Simulation summary

| Crystal | Symmetry | Case | Method | Remark | Result |
|---|---|---|---|---|---|
| PtNiSn2 | #164 | - | PBE | - | wavenumber of the lowest-lying optical phonon at the Brillouin zone centre (negative if imaginary) 110.2 cm^-1 |
| Sr2HfTiO6 | #38 | - | PBEsol | - | wavenumber of the lowest-lying optical phonon at the Brillouin zone centre (negative if imaginary) 72.93 cm^-1; direction-averaged optical dielectric constant 4.920; orientationally averaged refractive index in the long-wavelength limit 2.218 |
| TiO2 | P3221 | -0.8% biaxial strain in the (0001) plane | PET-OMAD-S (machine-learned potential) | - | wavenumber of the lowest-lying optical phonon at the Brillouin zone centre (negative if imaginary) 29.43 cm^-1 |
| 4H-CdTe | - | - | PET-MAD-S 1.6 (machine-learned potential) | - | wavenumber of the lowest-lying optical phonon at the Brillouin zone centre (negative if imaginary) 18.79 cm^-1 |
| NiCuAl3 | #164 | - | EAM (force field) | - | wavenumber of the lowest-lying optical phonon at the Brillouin zone centre (negative if imaginary) 47.73 cm^-1 |
| K6NCl3 | Fm-3m | - | PBEsol+D3 | - | wavenumber of the lowest-lying optical phonon at the Brillouin zone centre (negative if imaginary) -71.92 cm^-1 |
| Ca2Cd3Si | R-3m | - | PET-OMAD-S (machine-learned potential) | - | wavenumber of the lowest-lying optical phonon at the Brillouin zone centre (negative if imaginary) 64.79 cm^-1 |
| RuCoAl2 | #225 | - | r²SCAN | - | wavenumber of the lowest-lying optical phonon at the Brillouin zone centre (negative if imaginary) 236.2 cm^-1 |
| CsNaF2 | #166 | +1.5% biaxial strain in the (0001) plane | PBE | - | wavenumber of the lowest-lying optical phonon at the Brillouin zone centre (negative if imaginary) 62.05 cm^-1; direction-averaged optical dielectric constant 2.216; orientationally averaged refractive index in the long-wavelength limit 1.489; refractive index difference n_e − n_o -0.024 |
| Ca2SnSb | #38 | - | PET-OMAD-S (machine-learned potential) | - | wavenumber of the lowest-lying optical phonon at the Brillouin zone centre (negative if imaginary) 40.28 cm^-1 |
| cooperite (PtS) | - | +0.5% biaxial strain in the (100) plane | PET-OMAD-S (machine-learned potential) | - | wavenumber of the lowest-lying optical phonon at the Brillouin zone centre (negative if imaginary) 104.2 cm^-1 |
| BaZrO3 | #140 | -1% uniaxial strain along [001] | rigid-ion Morse (force field) | doubtful: the result may have an error that comes from the set-up or the analysis | wavenumber of the lowest-lying optical phonon at the Brillouin zone centre (negative if imaginary) 136.1 cm^-1 |